DFT results

RPBE//r2SCAN+rVV10 predicts that the removal of one surface atom as HfBr4(g) on structurally rearranged, initially clean (001) face of monoclinic HfO2 with 2.8 oxygen atoms per square nanometer each replaced by 2 Br (simulation cell with a 1.05 nm² cross-section parallel to the surface) (remark: not checked against measurements; a rebuilt layer, which a real surface needn't reach; an upper bound) has an E_rem, lowest value among the sites found, any ligands sourced from the surface of 1.52 eV.
r2SCAN with HSE06 band edges predicts that a W-for-Al substitution (W_Al) in wurtzite aluminum nitride (remark: such peaks were too low in GaN) has a luminescence band maximum for radiative capture of an electron by the defect with charge +2 of 2.50 eV.